Relaxed structures from a DFT study of interstitial O near the interface of amorphous HfO2 on amorphous InGa3Zn2O8

They can include metastable forms and reference structures, such as a clean host or a free molecule. Learned potentials proposed many of the starting structures, and made any amorphous part.

A periodic cell (Ga60Hf80In20O321Zn40, charge +2, net moment 2 μB), relaxed in HSE06:
521
Lattice="11 11 0 -11 11 0 0 0 25.96" pbc="T T T"
O -4.708 8.379 0.014
O 6.268 8.404 0.005
Ga 0.877 4.874 0.183
Ga 0.847 15.821 0.171
O 0.632 1.333 0.372
O 0.623 12.329 0.389
Ga -9.207 9.333 0.554
Ga 1.808 9.37 0.568
O 4.481 5.753 0.739
O -6.732 10.982 0.655
O 4.302 10.993 0.675
O 4.518 16.736 0.732
O 0.542 8.057 0.816
O 0.485 19.065 0.849
O -0.739 5.858 0.95
O -7.563 8.452 0.896
O 3.439 8.465 0.931
O -0.726 16.818 0.93
Zn -6.253 12.892 0.975
Zn 4.771 12.889 1.008
In -1.248 2.435 1.103
In -1.271 13.44 1.086
O 7.723 9.943 1.301
O -3.312 9.977 1.313
O 1.811 5.513 1.688
O -3.817 5.862 1.723
Zn 7.3 11.831 1.695
Zn -3.732 11.867 1.696
O 1.822 16.498 1.651
O -3.83 16.84 1.686
Zn -3.929 7.971 1.794
Zn 7.076 7.952 1.757
In -1.242 9.831 1.845
In -1.21 20.786 1.815
O -9.956 10.361 1.938
O 1.006 10.367 1.952
Ga -6.518 9.776 2.09
Ga 4.497 9.769 2.094
Ga -9.601 12.277 2.121
Ga 1.385 12.298 2.132
O -4.795 13.622 2.125
Zn -5.322 15.582 2.059
Zn 5.707 15.573 2.094
O -7.857 13.015 2.175
O 3.139 13.027 2.185
O 6.222 13.617 2.159
Ga 0.492 6.782 2.272
O -1.974 7.807 2.347
Ga 0.507 17.757 2.258
O -1.994 18.752 2.346
O 0.582 3.007 2.389
O 0.571 14.032 2.379
In 3.46 17.759 2.43
Ga -2.106 5.608 2.538
In 3.443 6.762 2.469
O 9.347 11.843 2.468
O -1.674 11.874 2.467
O -2.105 14.731 2.541
Ga -2.121 16.62 2.527
O -2.085 3.723 2.564
Zn 2.596 3.828 2.691
Zn 2.604 14.846 2.683
O -5.798 8.077 2.85
O 5.213 8.069 2.858
O 5.774 11.045 2.975
O -5.249 11.059 2.974
O 1.722 18.839 3.132
O 1.689 7.865 3.162
O 4.204 4.882 3.363
O 4.21 15.911 3.368
O -7.664 10.159 3.482
O 3.33 10.174 3.467
O -0.418 16.796 3.546
O -0.416 5.785 3.551
Zn -3.474 13.9 3.601
Zn 7.562 13.864 3.624
Ga -9.493 9.645 3.718
Ga 1.495 9.678 3.72
Zn -6.968 12.012 3.701
Zn 4.037 12.013 3.692
Ga 0.129 4.051 3.872
Ga 0.137 15.067 3.873
O -0.747 9.667 4.004
O -0.715 20.62 3.964
O -9.835 11.742 4.072
O 1.149 11.773 4.072
O -2.822 6.058 4.3
O -2.834 17.043 4.3
Ga 6.761 10.659 4.448
In -1.99 7.975 4.487
Ga -4.278 10.661 4.458
In -0.941 11.813 4.494
In 10.082 11.773 4.481
In -1.963 18.946 4.484
O 1.86 4.224 4.573
O 1.875 15.245 4.559
Ga -5.589 7.884 4.698
Ga 5.459 7.885 4.69
O -3.942 8.895 4.678
O 7.095 8.897 4.693
O 3.429 6.848 4.85
O -2.999 11.969 4.938
O 8.027 11.97 4.937
O 3.449 17.899 4.881
O -0.777 2.938 5.023
O -0.784 13.976 5.031
Ga 3.422 5.014 5.143
O -4.415 14.57 5.092
O 6.609 14.567 5.099
Ga 3.422 16.062 5.143
O 3.687 12.921 5.298
O -7.33 12.975 5.271
Ga -3.804 5.205 5.548
O 1.588 9.333 5.575
Ga -3.813 16.197 5.556
O 1.58 20.293 5.573
O -5.126 6.447 5.705
O 5.883 6.461 5.726
O 5.872 11.275 5.941
Ga 2.703 8.003 6.039
O -5.161 11.258 5.959
In -9.119 12.283 5.995
In 1.864 12.307 6.004
Zn 5.057 13.928 6.139
Ga 2.731 19.027 6.112
O 4.508 8.705 6.239
Zn -5.943 13.903 6.166
O -6.461 8.706 6.32
O -1.307 7.914 6.441
O -0.232 0.323 6.543
O -1.325 18.916 6.463
Zn -0.042 9.359 6.622
O -0.215 11.37 6.555
Ga -3.579 12.117 6.749
Zn -0.017 20.323 6.658
Ga -0.597 3.383 6.783
O 4.052 4.533 6.829
Ga 7.448 12.136 6.752
Ga -0.607 14.421 6.796
O 4.038 15.535 6.819
Ga 4.663 10.409 6.947
Ga -6.299 10.396 7.08
O 0.997 2.622 7.327
O -0.519 5.129 7.256
O -3.104 5.198 7.282
O 1.02 13.695 7.301
O -3.071 16.163 7.269
O -0.484 16.166 7.291
Zn -5.377 7.262 7.39
Zn 5.603 7.277 7.402
O -8.011 11.026 7.365
O 3.001 11.047 7.397
O -1.959 2.319 7.573
Ga -1.927 6.624 7.592
O 2.001 7.414 7.634
O -4.699 13.327 7.582
O -1.94 13.347 7.595
O 6.292 13.328 7.572
Ga -1.889 17.585 7.602
O 2.009 18.442 7.696
O -2.722 10.78 7.775
O 8.274 10.777 7.795
Zn 0.879 5.887 8.195
O 7.373 7.591 8.245
O -3.641 7.663 8.216
Ga 9.907 11.638 8.19
Ga -1.121 11.659 8.2
Zn 0.892 16.92 8.286
O 5.749 10.143 8.42
O 0.338 9.844 8.624
O -5.253 10.41 8.575
In -3.337 3.623 8.695
Ga 4.157 4.655 8.744
In -3.361 14.622 8.702
Ga 4.156 15.731 8.733
O 0.363 20.845 8.652
Ga -3.596 9.434 8.827
Ga 7.518 9.351 8.773
O -6.485 6.695 8.875
O 4.501 6.736 8.898
Ga -8.832 10.364 8.876
Ga 2.105 10.401 8.875
Zn 1.749 2.648 9.019
Zn 1.661 13.741 9.028
O -7.258 13.854 9.139
O -0.865 6.892 9.173
Zn -5.536 12.504 9.169
Zn 5.382 12.811 9.201
O 3.691 13.939 9.157
O -0.846 17.918 9.215
Ga 2.773 7.386 9.357
Ga 2.823 18.424 9.42
O 2.345 5.44 9.512
O -7.57 9.205 9.547
O 5.946 15.638 9.514
O -5.066 15.674 9.54
O 3.308 9.199 9.625
O 2.349 16.491 9.595
Ga -0.346 8.708 9.95
O -9.059 11.785 9.978
O 1.855 11.834 9.959
O -1.146 12.026 10.04
O 9.875 12.007 10.026
Ga -0.292 19.708 10.001
In -4.686 6.643 10.148
O -2.102 9.345 10.094
O 8.908 9.315 10.108
Ga 4.93 9.935 10.085
O -3.884 13.109 10.141
O 7.11 13.074 10.136
In 6.251 6.653 10.186
O -2.22 4.164 10.47
O 1.254 7.788 10.478
O -4.606 8.846 10.468
O 6.344 8.849 10.516
O -2.212 15.207 10.477
Ga -1.494 5.865 10.646
O 4.718 11.646 10.581
O 1.331 18.87 10.571
Ga -6.174 9.869 10.669
Ga -1.517 16.912 10.681
O 1.079 3.155 10.755
O -6.163 11.682 10.776
O 1.037 14.225 10.762
Ga 8.276 11.939 10.991
Ga -2.735 11.985 11.021
Zn 0.463 0.475 11.13
In 3.251 13.002 11.133
O -2.878 6.879 11.151
Zn 0.408 11.525 11.18
In -7.665 12.992 11.172
O -2.944 17.893 11.179
Ga 1.803 4.832 11.326
Ga 1.796 15.882 11.417
O 3.49 4.026 11.641
O -0.071 5.328 11.642
Zn -3.797 14.52 11.639
Ga -3.079 8.832 11.652
Ga 7.911 8.836 11.673
Zn 7.262 14.471 11.681
O 3.449 14.992 11.743
O -0.084 16.445 11.693
O 0.082 9.623 11.772
O 0.079 20.631 11.805
O -5.819 6.58 11.88
In -0.701 3.113 12.042
O 5.092 6.712 11.965
In -0.743 14.195 12.076
O -3.27 10.715 12.23
O 7.687 10.682 12.191
Ga 1.128 7.985 12.341
O -6.53 9.296 12.36
Ga 4.611 5.063 12.545
O -2.639 13.139 12.523
O 8.407 13.055 12.508
Ga 4.742 15.981 12.525
Ga 1.185 19.113 12.465
O 4.815 9.668 12.63
O 2.061 6.256 12.7
O 2.093 17.404 12.784
O 0.083 1.286 12.868
O -8.07 12.01 12.946
O 2.823 12.05 12.933
O 0.077 12.379 12.92
O 6.027 14.798 13.044
O -4.863 15.173 13.023
O 5.097 10.732 13.087
Zn -5.301 8.012 13.173
O -3.398 8.273 13.347
O 1.225 14.93 13.275
O 1.24 3.735 13.381
O -0.366 7.46 13.388
Zn 6.062 7.469 13.442
O 7.725 8.269 13.398
Zn -0.659 10.367 13.41
O -0.359 18.563 13.451
Zn -0.582 21.412 13.461
O 2.387 8.604 13.581
Zn -7.483 10.239 13.633
O -1.375 4.226 13.714
Hf 0.209 5.531 13.798
O -1.334 15.296 13.798
Zn 2.436 10.449 13.937
Hf 0.194 16.654 13.866
O 2.146 19.67 14.047
Hf 1.677 1.995 14.11
Hf -3.523 11.841 14.124
Hf 7.447 11.796 14.113
Hf 1.77 13.278 14.075
O 4.276 16.303 14.322
O 4.206 5.309 14.377
Zn -2.073 7.507 14.499
Zn -1.892 18.708 14.641
Hf 3.154 7.05 14.669
O 8.935 10.662 14.721
Hf 3.184 17.956 14.68
O -2.037 10.69 14.756
O -5.171 13.074 14.765
O 0.551 10.455 14.948
O 5.734 12.823 14.914
O 5.018 7.851 14.975
O -6.079 8.002 14.956
O -10.556 10.63 15.112
Hf -5.414 15.035 15.116
Hf 5.344 14.789 15.151
O 1.612 5.836 15.275
O -4.865 10.644 15.26
O 8.548 13.097 15.309
O -2.359 13.153 15.321
O 1.629 16.759 15.329
O 6.274 10.454 15.358
O 3.193 13.932 15.407
O -3.934 4.88 15.548
O -1.024 5.905 15.523
O -7.724 10.673 15.511
O -7.828 13.585 15.494
O -3.784 16.056 15.639
Hf -2.099 4.116 15.674
O 3.044 10.719 15.724
O -0.931 16.98 15.65
O 0.61 1.994 15.822
O 0.751 12.951 15.753
Hf -1.929 15.163 15.783
Hf -0.911 11.847 16.046
O -3.072 7.854 16.135
Hf 9.981 11.81 16.115
Hf -6.358 12.006 16.111
Hf -9.384 9.426 16.159
O -2.939 18.894 16.214
Hf 4.783 11.546 16.331
Hf -4.831 8.863 16.408
O 2.689 7.866 16.53
Hf 6.238 8.728 16.489
Hf 1.329 9.464 16.543
O 2.74 18.664 16.599
O -0.096 7.955 16.765
O 0.018 19.108 16.782
O -0.092 4.031 16.945
Hf 0.546 6.027 16.988
O -0.022 14.996 16.955
O -5.635 14.949 17.113
Hf 0.687 17.189 17.09
Hf 1.862 2.936 17.181
Hf 1.967 14.003 17.162
O 5.332 14.971 17.152
O -0.558 10.33 17.409
O -5.519 7.179 17.531
O -2.573 4.324 17.646
O 5.505 7.162 17.648
O 4.833 9.783 17.604
O 10.008 10.382 17.562
O -5.057 12.187 17.628
Hf -1.906 8.428 17.745
O 6.104 12.174 17.733
O -2.546 15.204 17.717
Hf -4.233 5.578 17.781
O -3.416 9.768 17.841
O -1.395 12.686 17.849
O 3.599 12.799 17.835
O -1.449 1.847 17.873
O 2.104 4.831 17.933
O -5.996 9.671 17.949
O -8.794 10.067 17.892
O -7.513 12.824 17.887
Hf -4.149 16.54 17.887
Hf -1.851 19.476 17.864
O 2.182 15.832 17.999
O 7.414 9.56 18.084
O 2.145 10.012 18.198
Hf -7.307 8.05 18.45
Hf 3.678 8.1 18.461
O 1.046 1.732 18.603
O 1.192 12.822 18.59
O -2.781 6.854 18.678
O -2.756 17.766 18.725
Hf -0.974 3.663 18.845
Hf -5.739 13.782 18.847
O -0.268 5.781 18.876
Hf 5.336 13.805 18.86
Hf -0.885 14.552 18.866
O -0.238 16.674 18.886
O 1.701 7.566 19.038
O 1.667 18.468 19.005
Hf -4.588 10.909 19.223
Hf -0.93 11.283 19.256
Hf -8.323 11.45 19.346
Hf 10.172 11.486 19.259
Hf 6.576 11.003 19.369
Hf 2.739 11.57 19.375
O -0.871 8.564 19.522
O -4.849 15.65 19.511
O 6.105 15.749 19.452
O 3.82 6.353 19.611
O -0.851 19.331 19.617
O 3.852 17.417 19.668
O -4.093 13.035 19.81
Hf 1.776 5.658 19.883
O 7.006 13.101 19.88
Hf 1.788 16.578 19.941
O -6.382 11.911 19.997
O 4.712 11.946 20.015
O -7.717 9.382 20.1
O 3.558 9.372 20.091
O -2.655 10.773 20.128
O -2.158 4.54 20.211
O -10.187 10.706 20.155
O 8.494 10.814 20.177
O 0.727 3.927 20.265
O 0.797 10.849 20.275
O 0.749 14.845 20.324
O -2.082 15.415 20.269
Hf -1.554 6.487 20.442
O -1.058 12.972 20.372
O -6.832 14.423 20.447
O -1.121 2.13 20.47
Hf 0.942 8.802 20.531
O 4.212 14.42 20.451
Hf -1.524 17.408 20.469
Hf 0.976 19.717 20.553
O -4.861 9.737 20.948
O 6.262 9.791 21.011
O -8.668 12.606 21.139
Hf 4.695 5.312 21.204
O 0.388 6.829 21.242
O 2.439 12.588 21.176
Hf 4.755 16.31 21.187
O -2.931 7.683 21.326
Hf -3.47 14.29 21.257
Hf 7.68 14.286 21.349
O 0.424 17.706 21.285
O -2.884 18.649 21.355
Hf 0.591 13.189 21.492
Hf 0.563 2.379 21.551
O 2.627 5.615 21.724
Hf -2.912 9.623 21.829
Hf 8.215 9.592 21.847
O 2.683 16.56 21.751
Hf -6.627 9.028 21.877
Hf 4.481 9.067 21.894
O -0.752 9.475 21.938
O -4.354 4.903 22
O -5.695 7.17 22.017
O 5.301 7.173 21.989
Hf -6.829 12.998 22.023
O -4.404 15.911 22.018
O -0.629 20.435 21.978
O 2.295 8.472 22.106
Hf 4.266 13.022 22.061
O 2.301 19.385 22.151
O -1.868 5.673 22.427
O -6.805 10.95 22.525
O -4.822 13.152 22.505
O 6.276 13.165 22.541
O -1.89 16.664 22.494
O 4.302 10.983 22.56
Hf -3.761 6.666 22.943
O -2.339 13.769 22.866
O -6.813 14.976 22.901
O 4.27 14.971 22.923
O -2.26 2.83 22.997
Hf -3.768 17.674 22.96
O 0.484 3.532 23.149
Hf 1.646 6.807 23.064
O 0.478 14.389 23.096
Hf 1.642 17.718 23.09
O 0.434 0.968 23.238
O 0.45 11.893 23.232
O -3.796 8.69 23.505
O 7.173 8.725 23.462
O 8.745 10.712 23.515
O -2.345 10.752 23.505
Hf -0.36 10.149 23.748
Hf -1.312 15.273 23.798
Hf -0.245 21.144 23.786
Hf -1.352 4.432 23.924
O 0.332 8.224 23.966
O -6.725 8.917 24.021
O 4.266 8.921 24.035
O -7.844 12.707 24.034
O 3.194 12.711 24.039
O 0.384 19.171 24
O 3.103 6.375 24.387
Hf -3.918 13.206 24.385
O 3.113 17.34 24.42
O 0.327 5.82 24.519
O -5.195 5.968 24.474
O 5.779 5.968 24.481
Hf 7.119 13.216 24.451
O 0.293 16.744 24.483
Hf -7.092 10.853 24.559
Hf 3.951 10.856 24.582
Hf 1.258 2.209 24.672
O -2.476 6.522 24.695
O -4.943 11.309 24.684
O 6.118 11.311 24.724
Hf 1.285 13.143 24.667
O -2.57 17.7 24.747
Hf 4.137 4.498 24.785
Hf 4.14 15.475 24.806
O -9.106 10.269 24.949
O 1.948 10.322 24.988
O -2.963 14.942 24.981
O -2.972 3.943 25.095
Hf 7.528 9.929 25.134
Hf -3.517 9.958 25.155
Hf -0.8 7.373 25.404
Hf -6.36 7.452 25.355
Hf 4.623 7.459 25.38
O -5.585 14.016 25.393
O 5.423 14.006 25.429
Hf -0.803 18.326 25.383
O -0.318 3.518 25.549
O 2.335 3.838 25.486
O -1.41 9.407 25.517
O -0.333 14.462 25.505
O 2.319 14.807 25.462
O -1.356 20.405 25.516
Zn -3.792 5.509 25.819
Zn -3.755 16.486 25.781
O -2.808 12.312 25.879
O 8.242 12.311 25.911
